Calculated properties

With TPSS, we obtain for Se5 Ta2 [C2/c] (remark: doubtful: the gap is so narrow that the bands may be crossed or inverted) a calculated direct gap E_g,dir of 0.184 eV.
Calculations on BaSr2Sc4O9 [R-3m] with MACE-MPA-0 (machine-learned potential) yield an elastic stiffness c44 of 23.36 GPa, a Poisson's ratio from the Hill-averaged bulk and shear moduli of 0.314, a longitudinal sound velocity v_l (polycrystalline) of 6.407 km s⁻¹, a polycrystalline shear wave velocity of 3.338 km s⁻¹ and an elastic-constant Debye temperature T_D of 456.6 K.
With r2SCAN+D3(BJ), we obtain for CBr2Se4 [Pna21] (-1.5% uniaxial strain along [010]) (remark: doubtful: it relaxed to a cell whose proportions differ from the given one's by over 8%) a hole effective mass m_h* harmonically averaged over directions of 3.296 m0, a strain energy of 0.285 meV/atom and a uniaxial stress (+ tensile, − compressive) of -0.233 GPa.
Calculations on Mg3 S1 Te2 [P3m1] with r²SCAN yield a hole effective mass m_h* harmonically averaged over directions of 0.592 m0, an isotropic shear modulus μ (Hill approximation) of 14.91 GPa, an E_VRH of 40.05 GPa, an elastic stiffness c11 of 63.55 GPa and an elastic stiffness c12 of 33.43 GPa.
With HSE12s, we obtain for Au2 Hg1 Sc3 [P4/mmm] a calculated E_g of 0.0 eV.
With PBEsol, we obtain for Ti3Ru [P4/mmm] a volume per atom of 15 Å^3/atom.
With SevenNet-0 (machine-learned potential), we obtain for C2 Cr3 N5 Zr4 [R3m] a lowest optical-branch frequency at the BZ center (negative for an imaginary mode) of -70.82 cm⁻¹.
Calculations on Ba1 Ir1 O4 Sr1 [Cmcm] with PBEsol yield a volume per atom of 14 Å^3/atom.
Calculations on Ni3 Ta1 [Pm-3m] with PBEsol yield a B_0 of 238 GPa.
In the lab, Bi2S3 (Pnma) shows a smallest direct gap of 1.7 eV (electrodeposited film). Calculations on bismuthinite (Bi2S3) [Pnma] (+1.5% biaxial strain in the (100) plane) with HSE06+D3(BJ) yield a calculated direct gap E_g,dir of 2.085 eV.
With r²SCAN, we obtain for ordered In₀.₂Al₀.₈P₀.₄As₀.₆ [I-4m2] a B_0 of 77 GPa.
With HSE06, we obtain for InGa2Al3As6 [P3m1] a lattice constant a of 4.044 Å, a lattice parameter c of 20.00 Å, a density of 4.600 g/cc, an avg. NN distance r_NN of 2.470 Å and a longest As bond length in the first coordination shell of 2.629 Å.